Crystal	Space group	System	Theory	Remark	Result
Nb₂CrMn₃Ir₆	No. 12	-	PBEsol	doubtful	mean distance from the Ir site to its first shell of neighbours 2.803 Å
Ni2SnSb	P-6m2	+2.25% biaxial strain in the (11-20) plane	r²SCAN	-	reflectance at 589 nm 54.05 %; refractive index at 589 nm 2.511; extinction coefficient at 589 nm 3.087; refractive index at 193 nm 1.099; extinction coefficient at 193 nm 2.129